Calculated properties

AlB$_2$N$_2$P (I$\bar{4}$m2, tetragonal), uniaxial strain ε = -1.5% along [001]; r2SCAN meta-GGA; atomic volume: 9 Å^3/atom
Cd$_5$Se$_3$Te$_2$ (R3m, rhombohedral), uniaxial strain ε = -1.5% along [0001]; MACE-MPA-0 (machine-learned potential) (remark: without LO-TO splitting); highest phonon wavenumber at q = 0 (without LO–TO splitting): 182 cm-1
Cu$_2$PtIn (I4/mmm, tetragonal); DFT (PBEsol); DOS within ~0.2 eV of E$_F$: 0.344 states/eV per atom; average Fermi velocity: 9.987 10⁵ m/s; arithmetic mean of the Voigt and Reuss shear moduli: 42.39 GPa; isotropic Young's modulus in the Voigt–Reuss–Hill (VRH) scheme: 117.0 GPa; C$_{11}$: 214.0 GPa; C$_{12}$: 142.8 GPa
SrAg$_5$ (P6/mmm, hexagonal), ε$_{biax}$ = +3% in the (11$\bar{2}$0) plane; HSE06 hybrid DFT; DOS within ~0.2 eV of E$_F$: 0.315 states/eV per atom; avg. in-plane stress (+ = tension): 2.333 GPa
La2YHf (Pmmm); rev-vdW-DF2; calculated bandgap: 0.0 eV
ZrTe$_2$ (R$\bar{3}$m, rhombohedral), at 3 GPa; r2SCAN+D3(BJ); DOS within ~0.2 eV of E$_F$: 0.256 states/eV per atom; average Fermi velocity: 5.427 10⁵ m/s
monoclinic wolframite-type CuWO$_4$ (P2/c, monoclinic); DFT (PBEsol) (remark: not the ground state); magnetization M: 0.2 μB per atom
AgCr$_2$BiCl$_8$ (I422, tetragonal); EV93 (remark: not the ground state); effective mass of electrons: 1.28 mₑ
MoWGe$_2$Si$_2$ (Cmmm, orthorhombic); DFT-LDA; calculated bandgap: 0.0 eV
MgGe4O9 (C2); HSE06 hybrid DFT (remark: without LO-TO splitting); highest phonon wavenumber at q = 0 (without LO–TO splitting): 922 cm-1
AlB$_2$ (P6/mmm, hexagonal), uniaxial strain ε = +1.2% along [11$\bar{2}$0]; MACE-MPA-0 (machine-learned potential); energy difference ΔE with respect to the unstrained lattice: 1.173 meV per atom; longitudinal stress in uniaxial tension (+) or compression (−): 3.678 GPa
Cs$_2$SrF$_4$ (I4/mmm, tetragonal), +1% biaxial strain parallel to (001), zero out-of-plane strain; r2SCAN+rVV10+SOC; calculated minimum direct band gap: 6.384 eV